First-principles data

O12 P4 Sb1 [P2₁] was studied in r2SCAN meta-GGA, where its zz component of the Sb electric-field-gradient tensor in its principal axis system equals -12.3 ×10²¹ V/m², its Sb-site field-gradient asymmetry parameter equals 0.15, its magnitude of the Sb quadrupole coupling constant equals 162 MHz and its frequency of the uppermost Sb NQR line equals 48.4 MHz. Ag6 Al4 Y1 [P-6m2] was studied in r2SCAN meta-GGA, where its zz component of the Y electric-field-gradient tensor in its principal axis system equals -3.03 ×10²¹ V/m² and its Y-site field-gradient asymmetry parameter equals 0.00. Within r²SCAN+rVV10, GaPoBr [Pnnm] is found to have a zz component of the Ga electric-field-gradient tensor in its principal axis system of -1.67 ×10²¹ V/m², a Ga-site field-gradient asymmetry parameter of 0.11, a magnitude of the Ga quadrupole coupling constant of 6.92 MHz, a frequency of the uppermost Ga NQR line of 3.47 MHz, a zz component of the Po electric-field-gradient tensor in its principal axis system of -30.3 ×10²¹ V/m² and a Po-site field-gradient asymmetry parameter of 0.28. Bi4 Pd1 Rh3 Sr2 [P-4m2] was studied in r²SCAN+rVV10, where its zz component of the Sr electric-field-gradient tensor in its principal axis system equals -0.55 ×10²¹ V/m², its Sr-site field-gradient asymmetry parameter equals 0.32, its magnitude of the Sr quadrupole coupling constant equals 4.05 MHz, its frequency of the uppermost Sr NQR line equals 0.669 MHz, its zz component of the Pd electric-field-gradient tensor in its principal axis system equals 3.70 ×10²¹ V/m² and its Pd-site field-gradient asymmetry parameter equals 0.00.